## amorphous Ga-Zn mixed oxide with a molar Ga-to-Zn ratio of 5:1, interstitial H (charge -1; with two electrons trapped on metals)
r2SCAN results
remark: not checked against measurements; a learned potential made the glass; without the cell's charged background, about 0.2 eV higher per unit of positive charge; with the core hole its sign may differ; some sites may ionize in a larger cell; some sites include a lasting rearrangement of the glass; most sites are probably less stable than at charge +1
initial-state O 1s binding-energy shift (averaged over the O other than a hydroxyl's within 4 Å of the defect, relative to the same atoms without it, mean over 8 sites): -0.08 eV
initial-state O 1s binding-energy shift (averaged over the O other than a hydroxyl's within 4 Å of the defect, relative to the same atoms without it, lowest of 8 sites): -0.33 eV
initial-state O 1s binding-energy shift (averaged over the O other than a hydroxyl's within 4 Å of the defect, relative to the same atoms without it, highest of 8 sites): 0.15 eV